Computed values

1. film of La2Si2O7(001) on orthorhombic CsPbBr3(010): r2SCAN+rVV10 with HSE06 band edges band offset VBM(La2Si2O7) − VBM(CsPbBr3) -2.10 eV, band offset CBM(La2Si2O7) − CBM(CsPbBr3) 3.18 eV
2. film of LiI(110) on CsGeI3(11-20): r2SCAN+rVV10 with HSE06 band edges band offset VBM(LiI) − VBM(CsGeI3) -0.896 eV, band offset CBM(LiI) − CBM(CsGeI3) 3.00 eV
3. film of AlGaN2(100) [wurtzite (11-20)] on rhombohedral Ga2O3(01-12): r2SCAN+rVV10 with HSE06 band edges band offset VBM(AlGaN2) − VBM(Ga2O3) 1.35 eV, band offset CBM(AlGaN2) − CBM(Ga2O3) 1.11 eV
4. film of CaO(100) on YOF(0001): r2SCAN+rVV10 with HSE06 band edges band offset VBM(CaO) − VBM(YOF) 1.77 eV, band offset CBM(CaO) − CBM(YOF) 0.421 eV
5. film of PbSe(100) on BaS3(001): r2SCAN+rVV10 with HSE06 band edges band offset VBM(PbSe) − VBM(BaS3) 1.86 eV, band offset CBM(PbSe) − CBM(BaS3) -0.281 eV
6. P4/mbm KAlF4(001) on I-42d CuBS2(101): r2SCAN+rVV10 with HSE06 band edges band offset VBM(KAlF4) − VBM(CuBS2) -4.12 eV, band offset CBM(KAlF4) − CBM(CuBS2) 2.85 eV
7. film of ZnPdF6(0001) on AlF3(0001): r2SCAN+rVV10 with HSE06 band edges band offset VBM(ZnPdF6) − VBM(AlF3) 0.498 eV, band offset CBM(ZnPdF6) − CBM(AlF3) -6.35 eV
8. film of RbF(100) on BaTe3(001): r2SCAN+rVV10 with HSE06 band edges band offset VBM(RbF) − VBM(BaTe3) -1.67 eV, band offset CBM(RbF) − CBM(BaTe3) 4.69 eV
9. film of Si(111) on BeS(110): r2SCAN+rVV10 with HSE06 band edges band offset VBM(Si) − VBM(BeS) 2.15 eV, band offset CBM(Si) − CBM(BeS) -0.816 eV
10. film of trigonal SiO2(10-10) on trigonal Pr2O3(01-11): r2SCAN+rVV10 with HSE06 band edges (remark: 4f levels left out) band offset VBM(SiO2) − VBM(Pr2O3) -1.47 eV, band offset CBM(SiO2) − CBM(Pr2O3) 1.20 eV
11. film of cubic ZnS(110) on Ga2Se3(010): r2SCAN+rVV10 with HSE06 band edges band offset VBM(ZnS) − VBM(Ga2Se3) -0.415 eV, band offset CBM(ZnS) − CBM(Ga2Se3) 0.933 eV
12. film of cubic GeTe(100) on AlAs(110): r2SCAN+rVV10 with HSE06 band edges band offset VBM(GeTe) − VBM(AlAs) 0.545 eV, band offset CBM(GeTe) − CBM(AlAs) -1.15 eV
13. film of LiF(100) on ErNiSb(100): r2SCAN+rVV10 with HSE06 band edges (remark: 4f levels left out) band offset VBM(LiF) − VBM(ErNiSb) -6.79 eV, band offset CBM(LiF) − CBM(ErNiSb) 4.66 eV
14. film of CaF2(111) on InSe(0001) [P63/mmc], fit 2: r2SCAN+rVV10 with HSE06 band edges band offset VBM(CaF2) − VBM(InSe) -3.76 eV, band offset CBM(CaF2) − CBM(InSe) 4.62 eV
15. film of K2S(110) on CsS(101), fit 2: r2SCAN+rVV10 with HSE06 band edges band offset VBM(K2S) − VBM(CsS) -0.277 eV, band offset CBM(K2S) − CBM(CsS) 0.375 eV
16. film of NaF(100) on AgGaS2(110): r2SCAN+rVV10 with HSE06 band edges band offset VBM(NaF) − VBM(AgGaS2) -3.48 eV, band offset CBM(NaF) − CBM(AgGaS2) 3.09 eV